Calculated properties

unsupported (001) nanosheet comprising 6 cationic layers of t-HfO2 (P42/nmc), indices in the a, b, c = 3.6, 3.6, 5.2 Å setting, adsorbate-free
functional: r2SCAN on r2SCAN+rVV10 geometries
remark: not checked against measurements; it may have no barrier to the lower form; only metastable
surface energy (mean of both faces): 1.49 J/m²
energy relative to the bulk monoclinic (P21/c) phase: 540.4 meV per cation
magnitude of the difference between its faces' vacuum levels: 0.00 eV

bare Ta(110) surface, ordered monolayer of the carboxylic acid C8H8O2 (R-COOH → RCOO* + ½ H2, R = benzyl), 2-molecule cell, 3.72 molecules/nm²
functional: optB88-vdW on rev-vdW-DF2 geometries
remark: not checked against measurements; noisy by about 0.05 eV
work function of the uncoated surface: 4.99 eV

monoclinic Ga2O3, Mo incorporated on the Ga sublattice (Mo_Ga), Ga site type: 6 × O at mean 2.00 Å, spin polarization 0 μB at q = +3 and 1 μB at q = +2, metastable minimum used for q = +3
functional: r2SCAN
remark: the host also self-traps holes; such energies were too low in their lab check
vertical photoionization energy (hole release from charge +3): 1.50 eV

a single Zn adatom on monolayer 1T-HfS2
functional: rev-vdW-DF2
remark: the same calculation in r2SCAN+rVV10 missed its lab check on metal adatoms
adsorption energy from the free atom (negative if bound): -0.165 eV

SiO2(101) (α-cristobalite, 4.9 single silanols/nm²), reaction O-SiH2(NMe2)* + NH3 → O-SiH2(NH2)* + HNMe2 (co-reactant's ligand exchange; following O-H* + SiH2(NMe2)2 → O-SiH2(NMe2)* + HNMe2; the grafted Si is bonded to one O of the surface), computational cell spanning 1.63 nm^2
functional: transition-state theory on r2SCAN+rVV10
remark: this method missed its lab check on barriers; a higher saddle may lie on the way
log10 of the rate of crossing the barrier in s⁻¹ (from the gas at 1 Torr, per free site, 100 °C): -1.7
log10 of the rate of crossing the barrier in s⁻¹ (from the gas at 1 Torr, per free site, 200 °C): -1.3
log10 of the rate of crossing the barrier in s⁻¹ (from the gas at 1 Torr, per free site, 300 °C): -1.0
log10 of the rate of crossing the barrier in s⁻¹ (from the gas at 1 Torr, per free site, 400 °C): -0.9
log10 of the rate constant of crossing the barrier in s⁻¹ (from the adsorbed state, 100 °C): 0.8
log10 of the rate constant of crossing the barrier in s⁻¹ (from the adsorbed state, 200 °C): 2.8

elementary step Si3H8* → SiH3SiH2SiH2* + H* on tetragonal MoSi2(112) (Si termination) with (CH3)3CN pre-adsorbed at 2.4 per nm², periodic surface cell of 1.65 square nanometres
functional: rev-vdW-DF2
remark: not checked against measurements
reaction energy (each species adsorbed separately): -0.80 eV

a-In–Ga–Zn–O with cation ratio In:Ga:Zn = 2:1:1, O atom (bonded to 4 In; 3.32 Å from the defect) at two interstitial H from a split H2 (charge 0; as one H on metal and a hydroxyl; the metals nearest to either H are In at 1.7 Å, Zn at 2.5 Å, Ga at 2.6 Å, In at 2.6 Å and Ga at 3.0 Å)
functional: r2SCAN
remark: not checked against measurements; a learned potential made the glass; the structure isn't a minimum in HSE06; with the core hole its sign may differ
initial-state O 1s binding-energy shift (relative to its element's mean in the defect-free film): -0.01 eV
initial-state O 1s binding-energy shift (relative to the same atom without the defect): -0.16 eV

the gas-phase abstraction SnCl4 + SiCl3 → SnCl3 + SiCl4
functional: ωB97X-D3(BJ)
Hirshfeld charge on the Sn in the first product: 0.51 e
Si-Cl distance (new bond in the second product): 2.02 Å
Si-Cl Mayer bond order (new bond in the second product): 1.25
Hirshfeld charge on the Si in the second product: 0.34 e

reaction Si2H6* + F* → SiH3SiH2* + HF* on Si-terminated C54-TiSi2(111) precovered with 15.4 F per nm², periodic surface cell of 1.36 square nanometres
functional: RPBE//rev-vdW-DF2
remark: the surface itself rearranges; the layer rearranges into a lower form than its reference; it may split as it lands; an adsorbed state may be short-lived; the layer has a lower arrangement that the search missed; may include a further rebuilding of the surface
activation barrier from the separately adsorbed reactants: 2.84 eV

clean (0001) face of Al2O3 in the alpha phase, C atom (bonded to 3 H and N; C-N 1.49 Å; one of 2 alike) of intact adsorbed Ta(NMe2)5, at a coverage of 0.73/nm²
functional: r2SCAN ΔSCF on r2SCAN+rVV10 geometries
remark: not checked against measurements; partly dissociated, with a bond stretched by over 18%; at best metastable, as a reacted form is lower
core-level C 1s binding-energy shift (relative to C bonded to 3 H and N in gaseous Ta(NMe2)5): -0.30 eV
initial-state part of the C 1s shift (relative to C bonded to 3 H and N in gaseous Ta(NMe2)5): 0.52 eV
final-state (screening) part of the C 1s shift (relative to C bonded to 3 H and N in gaseous Ta(NMe2)5): -0.82 eV

gaseous SiH4, name: silane
functional: binary-encounter-Bethe (BEB) theory on G0W0 levels//ωB97X-D3(BJ)
remark: not checked against measurements
total electron-impact ionization cross section at 200 eV: 3.41 Å²
total electron-impact ionization cross section at 500 eV: 1.88 Å²
total electron-impact ionization cross section at 1000 eV: 1.11 Å²

wurtzite GaN (P63mc), P on N's site next to P on N's site, charge +2, Cs symmetry, local vibrational mode: the 3rd highest of 4, in a phonon gap
functional: HSE06 at r2SCAN's lattice
remark: its lab check passed, but had no case like this
harmonic wavenumber: 442 cm-1

Mo(110) with 0.5 ML O in threefold hollows, (2×1), band of the symmetric Mo-N stretch of N bonded to two C and two Mo (mixed with the torsion of CH3 bonded to N; motion of the slab's own bonds; one mode per cell) at the reacting site after the step SiMe3(NMe2) → SiMe3* + NMe2*, slab model with a cell area of 1.1 nm²
functional: r2SCAN+rVV10
remark: the product may have lower forms
mean length of the stretching bonds: 2.174 Å
Cartesian force constant between the bond's two atoms (along the bond): 6.7 eV/Å²

an O vacancy with added 2 F near the interface of SiO2 on GaN(1-100), 0.7 Å into the amorphous SiO2 from interface 1
functional: HSE06
remark: one site in one model; this method missed its lab check
transition level above valence band of GaN (+1/0): 1.02 eV

the reaction Ru(CH2CHCHCH2)(PhEt)* → Ru(cyclo[C(CHCH3)CHCHCHCHCH])(CH2CHCHCH2)* + H* on Ru(0001) precovered with 7.5 NH per nm², 1.59 nm² cell, PhEt: ethylbenzene
functional: rev-vdW-DF2
remark: this method missed its lab check on clean surfaces' barriers; the layer has a lower arrangement that the search missed
energy of the transition state relative to the gas-phase reactant: -1.06 eV
energy of the transition state less that on the clean surface, both relative to the gas: 1.87 eV

bixbyite In2O3 (Ia-3), Mg on In's site next to Ti on In's site, charge 0, on the In site with 6 O at 2.18 Å and the In site with 6 O at 2.13 to 2.23 Å, atom: O with 1 Ti at 2.06 Å, 2 In at 2.13 to 2.20 Å and 1 Mg at 2.15 Å, 2.1 Å from the defect
functional: PBEsol ΔSCF on r2SCAN geometries
remark: such values missed their lab check
core-level O 1s binding-energy shift (relative to the perfect crystal): -0.24 eV

amorphous In-Ga-Zn oxide (In:Ga:Zn = 2:1:3), Zn atom (bonded to 4 O; 3.68 Å from the defect) at an O vacancy (charge 0; the missing O was bonded to 3 In and 1 Zn; nearest metals In at 2.2 Å, In at 2.3 Å, Zn at 2.4 Å, Zn at 3.2 Å and Zn at 3.2 Å)
functional: HSE06 on r2SCAN geometries
remark: such values missed their lab check; a learned potential made the glass; it may ionize in a larger cell; includes a lasting rearrangement of the glass
quadrupole coupling C_Q of ⁶⁷Zn: -20.9 MHz

As-vacancy defect near the interface between HfO2 and GaAs(110), GaAs side of interface 1 (upper (110) face, against HfO2), 5.0 Å deep, coordinated by 4 Ga
functional: HISS
remark: one site in one model; a metastable level in HSE06; the same calculation in HSE06 missed its lab check
transition level above valence band of GaAs (+3/+2): 0.28 eV
transition level above valence band of GaAs (+1/0): 1.04 eV
transition level above valence band of GaAs (0/-1): 1.07 eV

monoclinic ZrO2 (P21/c), Pt incorporated on the Zr sublattice (Pt_Zr), charge -3, spin 1/2, about C1 symmetry, nucleus: O with 1 Pt at 2.03 Å and 3 Zr at 2.07 to 2.23 Å, 2.03 Å from the atom with the most spin
functional: HSE06
remark: this charge is never the stable one
isotropic ¹⁷O hyperfine coupling a: -9.41 MHz
axial ¹⁷O hyperfine coupling b (A∥ = a + 2b): -2.18 MHz
quadrupole coupling eQVzz/h of ¹⁷O: -2.97 MHz
field-gradient asymmetry η: 0.21
net spin on the atom (in its Voronoi cell): 0.016 electrons
net s spin on the atom (in its PAW sphere): 0.001 electrons

wurtzite ZnO with Li on 4.17% of the cation sites and compensating vacancies on 2.08% of the O sites, stress-free, one quasi-random Zn46Li2O47 cell
functional: LDA
remark: not checked against measurements
lattice constant a: 3.192 Å
lattice constant c: 5.150 Å

ZB GaAs, Cr incorporated on the Ga sublattice (Cr_Ga), charge 0, spin 3/2, about C3v symmetry, nucleus: As with 4 Ga at 2.45 Å, 6.14 Å from the atom with the most spin, mean of 3 alike
functional: r2SCAN on HSE06 geometries
quadrupole coupling eQVzz/h of ⁷⁵As: -3.32 MHz
net spin on the atom (in its Voronoi cell): 0.003 electrons

decomposition of surface-bound SiH2I2 to surface-bound SiH2I and I on Si-terminated CoSi2(111) bearing a Cp precoverage of 4.0 per nm², periodic surface cell of 1.49 square nanometres
functional: RPBE//rev-vdW-DF2
remark: the layer rearranges into a higher form than its reference, and a lower one may exist; the layer has a lower arrangement that the search missed; a lower path may have been missed; no saddle, and the path may rise further
energy of the proposed path's top above the separately adsorbed products: 1.10 eV

diamond cubic Si (Fd-3m), Mg interstitial defect (Mg_i), charge +1, spin 1/2, about Td symmetry, nucleus: Si with 4 Si at 2.35 to 2.36 Å, 9.74 Å from the atom with the most spin, mean of 12 alike
functional: HSE06
remark: probably depends on the cell's size; sensitive to the k-mesh; the isotropic part lacks core polarization
isotropic ²⁹Si hyperfine coupling a: -3.93 MHz
axial ²⁹Si hyperfine coupling b (A∥ = a + 2b): -0.26 MHz

w-AlN, Si–Ti complex (Si_Al–Ti_Al), charge -1, spin 3/2, about C1 symmetry, nucleus: Al with 4 N at 1.89 to 1.96 Å, 2.87 Å from the atom with the most spin
functional: r2SCAN on HSE06 geometries
remark: the isotropic part lacks core polarization
isotropic ²⁷Al hyperfine coupling a: 14.1 MHz
axial ²⁷Al hyperfine coupling b (A∥ = a + 2b): 3.93 MHz

O_i near the SiO2/Si-strained Si0.75Ge0.25(001) interface, 1.9 Å into amorphous SiO2 from interface 1, bonded to 1 Ge + 2 Si at charge +1 and to 2 Si at charge -2
functional: HSE06
remark: one site in one model; one charge is only metastable; not converged with the cell's size; this method missed its lab check
transition level above valence band of Si0.75Ge0.25 (0/-2): 1.72 eV
transition level below conduction band of Si0.75Ge0.25 (0/-2): -0.81 eV
transition level above valence band of amorphous SiO2 (0/-2): 5.58 eV
transition level below conduction band of amorphous SiO2 (0/-2): 1.89 eV
transition level above valence band of Si0.75Ge0.25 (-1/-2): 1.26 eV
transition level below conduction band of Si0.75Ge0.25 (-1/-2): -0.34 eV

Al6Re (Cmcm), 0.2 at.% excess Al
functional: RPBE + transition-state theory with r2SCAN vibrations
remark: the same calculation in r2SCAN missed its lab check on diffusion in compounds; a lower path may exist
Arrhenius activation energy at 300 °C of the net-transport (not tracer) diffusivity of Al (along b): 1.78 eV
log10 of the net-transport (not tracer) diffusivity of Al in cm²/s at 100 °C (along b): -25.7
log10 of the net-transport (not tracer) diffusivity of Al in cm²/s at 300 °C (along b): -17.3
log10 of the net-transport (not tracer) diffusivity of Al in cm²/s at 400 °C (along b): -15.0

V_Si near the SiO2/Si(001) interface, model 2, in the silicon, 2.7 Å away from interface 1
functional: TASK
remark: one site in one model; one charge is only metastable; includes a wider rearrangement of the stack; its rebonding leaves an atom further out short of a bond; the same calculation in HSE06 missed its lab check
transition level above valence band of Si (+2/+1): -0.47 eV

Sn_6 cluster on monolayer MoTe2, lowest-energy structure found, unreacted with the surface
functional: rev-vdW-DF2
remark: the same calculation in r2SCAN+rVV10 missed its lab check; the program warned about an electronic state
binding energy per atom against free atoms (positive if bound): 2.77 eV

a free-standing (100) film of 6 cation layers cut from antipolar orthorhombic (Pbca) Hf0.5Zr0.5O2, indexed on a 10.0 × 5.2 × 5.1 Å cell, Hf and Zr in alternate planes, with 1 × (O added as a peroxide) on each face per 27 Å² cell
functional: r2SCAN+rVV10
remark: not checked against measurements
surface energy (mean of both faces, relative to the crystal and free O2 at 0 K): 2.25 J/m²
energy relative to the bulk monoclinic (P21/c) phase and free O2 at 0 K: 642.9 meV per cation
energy of the crystal that it was cut from relative to the bulk monoclinic (P21/c) phase: 21.6 meV per cation
magnitude of the difference between its faces' vacuum levels: 0.00 eV

Al-terminated Ni2Al3(10-11) slab carrying adsorbed Al(N(CH3)2)F2
functional: r2SCAN+rVV10//rev-vdW-DF2
remark: the same calculation in rev-vdW-DF2 missed its lab check
adsorption energy (negative if bound): -3.14 eV
formation energy (against Al(s), CH4(g), NH3(g), HF(g) and H2(g)): -3.93 eV

loss of one H atom from adsorbed CH3NC(CH3)NC to the Co(0001) surface, leaving CH2NC(CH3)NC* and H*
functional: harmonic transition-state theory on rev-vdW-DF2
remark: this method missed its lab check on barriers
log10 of the forward rate constant in s⁻¹ (200 °C): 5.8
log10 of the forward rate constant in s⁻¹ (300 °C): 7.0
log10 of the forward rate constant in s⁻¹ (400 °C): 7.8
log10 of the backward rate constant in s⁻¹ (300 °C, per site at unit coverages): 6.7

vitreous GeS2, reaction S-S + HBr → S-Br + H-S of one molecule with one S-S bond, arithmetic mean across 3 typical bonds
functional: r2SCAN on r2SCAN+rVV10 geometries
remark: the same calculation in r2SCAN+rVV10 missed its lab check on reaction energies; a learned potential made the glass; many such bonds gave no path
reaction energy (from the free gas and the empty glass, negative if favourable): 0.66 eV